{"formula": "AlNTi2", "sg": "P6_3/mmc", "case": "hydrogen interstitial, H adjacent to 1 Al and 3 Ti, the most stable position when ZPE is not included", "xc": "DFT-r2SCAN", "nearest H–Al separation [Å]": 1.70, "nearest H–Ti separation [Å]": 1.87, "shortest distance from H to any Al site of the undistorted host lattice [Å]": 1.55}
{"formula": "Ga2O3 in the amorphous phase", "case": "Ga atom (bonded to 5 O; to 4 O without the defect; 2.90 Å from the defect) at an O vacancy (charge +2; the missing O was bonded to 3 Ga; nearest metals Ga at 1.9 Å, Ga at 2.0 Å, Ga at 2.1 Å, Ga at 2.7 Å and Ga at 2.9 Å)", "xc": "LAK on r²SCAN geometries", "remark": "such values missed their lab check; a learned potential made the glass", "C_Q (e²qQ/h) of ⁷¹Ga [MHz]": -14.1}
{"formula": "surface decomposition of Si3H8* to SiH3SiHSiH3* + H* on the Si termination of tetragonal-phase WSi2(112)", "xc": "rev-vdW-DF2", "remark": "not checked against measurements", "reaction energy at infinite separation of the adsorbed species [eV]": -1.32}
{"formula": "O vacancy with 2 N in place of 2 O beside it near the interface of amorphous HfO2 on amorphous In2O3", "case": "0.6 Å from interface 1 on the amorphous In2O3 side", "xc": "DFT-HSE06", "remark": "one site in one model; one charge is only metastable; includes a wider rearrangement of the stack; this method missed its lab check", "ε(0/-1) − E_VBM, a-In2O3 [eV]": 4.02, "ε(0/-2) − E_VBM, a-In2O3 [eV]": 3.40}
{"formula": "monoclinic Hf0.5Zr0.5O2, space group P21/c, with Ge substituted on 9.38% of the cation sublattice", "case": "zero external stress, random alloy modelled by one Zr15Hf14Ge3O64 SQS", "xc": "r²SCAN+rVV10", "remark": "not checked against measurements", "bulk modulus (Voigt–Reuss–Hill average) [GPa]": 213, "shear modulus G (VRH) [GPa]": 90}
{"formula": "CH3OH* → CH3O* + H* on Al/Co-terminated CoAl(110)", "xc": "harmonic transition-state theory on rev-vdW-DF2", "remark": "this method missed its lab check on barriers", "log10 of the forward rate coefficient in s⁻¹ at 200 °C": 10.0, "log10 of the forward rate coefficient in s⁻¹ at 300 °C": 10.4, "log10 of the forward rate coefficient in s⁻¹ at 400 °C": 10.8, "log10 of the reverse reaction rate per site in s⁻¹ at unit coverages and 300 °C": -0.5, "base-10 logarithm of the reactive sticking coefficient at 300 °C": -0.5}
{"formula": "HfZrO4", "sg": "Pc", "case": "vacancy of O, polar orthorhombic phase, Hf and Zr in alternate (001) planes, charge -2, on the O site with 2 Hf at 2.13 to 2.25 Å and 2 Zr at 2.13 to 2.26 Å", "xc": "DFT-r2SCAN", "remark": "the vacancy's electrons may be shared out unevenly", "Bader charge of one O atom 2.6 Å from the defect center [e]": -1.37, "2-atom average of the O net atomic charge (Bader) at 2.7 Å from the defect center [e]": -1.35, "Bader charge of one O atom 2.8 Å from the defect center [e]": -1.34, "Bader charge of one O atom 2.9 Å from the defect center [e]": -1.34, "2-atom average of the O net atomic charge (Bader) at 3.4 Å from the defect center [e]": -1.33, "Bader charge of one O atom 3.5 Å from the defect center [e]": -1.35}
{"formula": "gas-phase dissociation MeCN → CN + CH3", "case": "parent molecule: acetonitrile", "xc": "CCSD(T)//ωB97X-D3(BJ)", "remark": "not checked against measurements", "bond dissociation energy at 0 K [eV]": 5.20}
{"formula": "SiFCH3* → CH3* + SiF* on Si-terminated RhSi(011) (MnP-type, b < a < c)", "xc": "r²SCAN+rVV10//rev-vdW-DF2", "remark": "the same calculation in rev-vdW-DF2 missed its lab check", "intrinsic activation energy of the surface step, from the adsorbed reactant [eV]": 0.95}
{"formula": "a free-standing (010) film of 6 cation layers cut from polar orthorhombic (Pca21) ZrO2", "case": "polar axis c, 2×1 cell, bare", "xc": "r²SCAN+rVV10", "remark": "not checked against measurements", "surface energy σ (mean of both faces) [J/m²]": 1.96, "excess energy over the monoclinic bulk crystal (space group P21/c) [meV per cation]": 581.9, "energy of the parent bulk crystal relative to the bulk monoclinic (P21/c) phase [meV per cation]": 34.8, "absolute vacuum-level difference between the two surfaces [eV]": 0.00}
{"formula": "the reaction cyclo[C(CH2CH3)CH2CH2CH2CHCH]* → cyclo[C(CH2CH3)CH2CH2CHCHCH]* + H* on Ru(0001)", "xc": "optB88-vdW//rev-vdW-DF2", "remark": "not checked against measurements", "reaction energy at infinite separation of the adsorbed species [eV]": -0.16}
{"formula": "CaF2", "sg": "Fm-3m", "case": "La on Ca's site, charge +1, atom: F with 1 La at 2.39 Å and 3 Ca at 2.40 Å, 2.4 Å from the defect", "xc": "r²SCAN ΔSCF", "remark": "such values missed their lab check, which had only other elements", "F 1s core-level shift (CLS) referenced to the ideal bulk crystal [eV]": 0.99, "initial-state component of the fluorine 1s XPS chemical shift, referenced to the defect-free host [eV]": 1.14, "core-hole screening component of the fluorine 1s XPS chemical shift vs. the defect-free crystal [eV]": -0.15}
{"formula": "the gas-phase dissociation TeCl(OiPr) → Te(OiPr) + Cl", "xc": "PBE0-D3(BJ)//ωB97X-D3(BJ)", "remark": "not checked against measurements", "bond dissociation energy at 0 K [eV]": 2.76}
{"formula": "amorphous InGaZnO_x (In/Ga/Zn molar ratio 1/3/2)", "case": "Ga atom (bonded to 4 O at 1.82 to 1.89 Å) (the lower in coupling of 2 such), undefected host, quenched structure no. 2", "xc": "HSE06 on r²SCAN geometries", "remark": "such values missed their lab check; a learned potential made the glass; the sign means little, as η is near 1", "C_Q (e²qQ/h) of ⁷¹Ga [MHz]": 10.2}
{"formula": "reactant complex of the gas-phase oxidative addition Ru(chd)(CO)2 + HI → RuH(chd)I(CO)2", "case": "singlet; chd: 1,3-cyclohexadiene", "xc": "PW6B95-D3(BJ)//ωB97X-D3(BJ)", "remark": "not checked against measurements", "enthalpy change from the free reactants at 298 K [kJ/mol]": -59.7}
{"formula": "bare Mo(110) versus methylated amorphous SiO2 (a model of SiOCH), with 2.8 Si-CH3 and 1.4 OH per nm²", "case": "initial uptake of MoCl5 with no inhibitor, precursor at 10 Pa", "xc": "transition-state theory on r²SCAN+rVV10 (no better than guessing on published processes)", "remark": "this method missed its lab check on sticking probabilities; first steps on ideal surfaces, not a film's selectivity; one patch of a glass that a learned potential made; the slab may have a lower form; this approach missed its lab check on selectivity; uptake on Mo(110) may be too high", "decadic logarithm of the uptake rate ratio r(Mo(110))/r(SiOCH) at 250 °C": 3.3, "decadic logarithm of the uptake rate ratio r(Mo(110))/r(SiOCH) at 400 °C": 3.7, "decadic logarithm of the uptake rate ratio r(Mo(110))/r(SiOCH) at 550 °C": 3.9}
{"formula": "amorphous In-Ga-Zn oxide (In:Ga:Zn = 2:1:1)", "case": "In atom (bonded to 6 O at 2.07 to 2.41 Å), defect-free, quenched sample 5", "xc": "DFT-r2SCAN", "remark": "such values missed their lab check, which had only other elements; a learned potential made the glass", "¹¹⁵In nuclear quadrupole coupling constant (C_Q) [MHz]": 280, "quadrupole asymmetry parameter η": 0.39}
{"formula": "the gas-phase reaction ZrH(NMe2)3 → ZrH(NMe2)2 + NMe2", "xc": "a collision-limit estimate on ωB97M-V//PBE0-D3(BJ)", "remark": "not checked against measurements", "log10 of an upper bound on the high-pressure rate constant in s⁻¹ at 200 °C": -22.4, "log10 of an upper bound on the high-pressure rate constant in s⁻¹ at 300 °C": -15.0, "log10 of an upper bound on the high-pressure rate constant in s⁻¹ at 400 °C": -9.9}
{"formula": "SiF3N(CH3)2* decomposition to N(CH3)2* + SiF3* on an Si-terminated IrSi(011) slab with axes labelled so that b < a < c", "xc": "RPBE//rev-vdW-DF2", "transition-state energy referenced to the vapour-phase reactant [eV]": 0.53}
{"formula": "bare Mo(110)", "case": "reaction MoCl5 → MoCl4* + Cl* at a full inhibitor layer of diethyl disulfide (bound by Et2S2 → 2 C2H5S*; 2.6 per nm²), 1.54 nm² cell, gas at 10 Pa", "xc": "transition-state theory on r²SCAN+rVV10", "remark": "not checked against measurements; an upper limit; the adsorbed precursor is ionized, so this holds only at about one per cell; the inhibitors move aside, over an unknown barrier; with estimated vibrations", "log₁₀ of the net reaction rate per surface site (s⁻¹) at 250 °C, side reactions ignored": 4.1, "log₁₀ of the net reaction rate per surface site (s⁻¹) at 400 °C, side reactions ignored": 4.1, "log₁₀ of the net reaction rate per surface site (s⁻¹) at 550 °C, side reactions ignored": 4.0}
{"formula": "amorphous In-Zn oxide (In:Zn = 1:1)", "case": "In atom (neighbours O at 2.09, 2.19, 2.21, 2.28, 2.29 and 2.30 Å; nearest metal In at 3.22 Å; 4.86 Å from the defect) at an O vacancy (charge +1; the missing O was bonded to 4 In; nearest metals In at 2.1 Å, In at 2.3 Å, In at 2.4 Å, In at 2.4 Å and Zn at 3.3 Å)", "xc": "HSE06 on r²SCAN geometries", "remark": "a learned potential made the glass; it may ionize in a larger cell; this form is never the stable one in HSE06", "local s spin magnetization inside the PAW sphere [electrons]": 0.005, "α minus β p-electron population in the atom's PAW sphere [electrons]": 0.002, "l = 2 spin population in the atom's PAW augmentation sphere [electrons]": 0.001}
{"formula": "zinc(II) oxide", "case": "defect pair of a vacancy on the zinc sublattice and a substitutional aluminum impurity at the zinc site, charge +1, spin 1, about Cs symmetry, nucleus: Zn with 4 O at 1.93 to 2.01 Å, 2.01 Å from the atom with the most spin, mean of 2 alike", "xc": "PBEsol on HSE06 geometries", "remark": "the isotropic part lacks core polarization", "a_iso(⁶⁷Zn) [MHz]": -7.42, "⁶⁷Zn anisotropic hyperfine constant b (A∥ = a + 2b) [MHz]": 1.10}
{"formula": "Al8Mo3", "sg": "C2/m", "case": "vacancy-mediated Al self-diffusion jump, initial site Al 4i (NN: Al, 2.65 Å), final site Al 4i (NN: Al, 2.68 Å), 2.69 Å apart, fractional Δr = (0.04, -0.5, -0.19), unit cell with β = 101°", "xc": "LAK + a wind-force scattering model", "remark": "the same calculation in r2SCAN missed its lab check; the scattering model may not suit this case; may be far off, as the crystal has few carriers; the calculated sign isn't robust; its sign is often wrong in transition metals", "electron-wind parameter K = ρZ_wind for I ∥ jump vector, counted negative when the wind drives the atom along the electron flow [μΩ cm]": -1183}
{"formula": "amorphous Al2O3 with 7.2 OH per 100 Å² of surface", "case": "reaction O-H* + MoCl5 → O-MoCl4* + HCl at a full inhibitor layer of 1-octanethiol (bound by OctSH + OH* → C8H17S* + H2O; 4.5 per nm²), supercell area of 1.11 nm²", "xc": "rev-vdW-DF2//r²SCAN+rVV10", "remark": "not checked against measurements; a higher saddle may lie on the way; from a constrained structure, not a true saddle; one patch of a glass that a learned potential made; the slab has a lower form", "apparent activation energy relative to the separated reactants [eV]": 2.19, "transition-state energy relative to the adsorbed state [eV]": 2.64, "increase in TS energy caused by the inhibitor, relative to the uninhibited surface, each at its best site [eV]": 3.20}
{"formula": "Fe single atom on freestanding 1H-MoS2 (monolayer) with a 21.8° tilt grain boundary of 5-7 dislocation cores and S-S bonds", "xc": "rev-vdW-DF2 on r²SCAN+rVV10 geometries", "remark": "the same calculation in r2SCAN+rVV10 missed its lab check", "adsorption energy at the most stable site, relative to the isolated atom (positive = bound) [eV]": 5.80, "transition-state energy for penetration relative to the free atom [eV]": -4.71, "most favourable site energy, adatom on the perfect sheet taken as zero [eV]": -3.52, "ΔE_TS for passing through the sheet (ref. adatom on pristine sheet) [eV]": -2.42}
{"formula": "gas-phase dissociative electron attachment e⁻ + C6H5Br → Ph + Br⁻", "case": "parent molecule: bromobenzene", "xc": "r²SCAN-D4//ωB97X-D3(BJ)", "remark": "not checked against measurements", "0 K thermochemical limit for the reaction [eV]": 0.05}
{"formula": "oxygen vacancy in amorphous In–Ga–Zn–O (In:Ga:Zn = 2:1:2)", "case": "per-site values, averaged", "xc": "DD-PBE0", "remark": "a learned potential made the glass; not checked against measurements; in r2SCAN it would probably ionise first at most sites; a larger cell would probably lower r2SCAN's barrier at most sites", "lowest single-hop vacancy migration barrier, charge 0 [eV]": 2.09}
{"formula": "the reaction AlH3(N(CH3)3)* → AlH2(N(CH3)3)* + H* on Al-terminated RuAl(100)", "xc": "harmonic transition-state theory on RPBE//rev-vdW-DF2", "log10 of the forward rate coefficient in s⁻¹ at 200 °C": 5.0, "log10 of the forward rate coefficient in s⁻¹ at 300 °C": 6.5, "log10 of the forward rate coefficient in s⁻¹ at 400 °C": 7.5, "log10 of the reverse reaction rate per site in s⁻¹ at unit coverages and 300 °C": 10.9, "base-10 logarithm of the reactive sticking coefficient at 300 °C": -1.2}
{"formula": "EtI adsorbed on dried amorphous SiO2, with strained, exposed Si and 1.4 free OH per nm²", "case": "molecular adsorption, coverage 0.69 nm⁻²", "xc": "r²SCAN+rVV10", "remark": "one small patch, and a learned potential made the glass; the surface is metastable, as it has a lower form", "minimum H-bond length, surface O-H···I (H···acceptor distance) [Å]": 2.72, "maximum change in I–C bond length upon adsorption [Å]": 0.018, "maximum change in C–H bond length upon adsorption [Å]": 0.006, "maximum change in C–C bond length upon adsorption [Å]": -0.003}
{"formula": "isolated Au adatom on an unsupported SnO monolayer", "xc": "r²SCAN+rVV10", "remark": "such values missed their lab check", "charge-state transition level (2+/1+) referenced to the VBM [eV]": -0.68, "charge-state transition level (2+/1+) under the CBM [eV]": 4.10, "(+2/+1) charge transition level relative to the vacuum level [eV]": -6.53, "charge-state transition level (1+/0) referenced to the VBM [eV]": 1.07, "charge-state transition level (1+/0) under the CBM [eV]": 2.35, "(+1/0) charge transition level relative to the vacuum level [eV]": -4.79}
{"formula": "InGaZnO4 in the amorphous phase", "case": "In atom (bonded to 6 O at 2.10 to 2.39 Å), undefected host, quenched structure no. 2", "xc": "LAK on r²SCAN geometries", "remark": "such values missed their lab check, which had only other elements; a learned potential made the glass", "¹¹⁵In nuclear quadrupole coupling constant (C_Q) [MHz]": -158}
{"formula": "gaseous AlCl2(NCO)⁺", "case": "doublet, cation of: dichloro(isocyanato)aluminium", "xc": "ωB97X-D3(BJ)", "Al–Cl distance (center to ligand) [Å]": 2.023, "interatomic distance d(Al-N) [Å]": 1.892, "Cl-Al-Cl bond angle [°]": 144, "Cl-Al-N bond angle [°]": 108}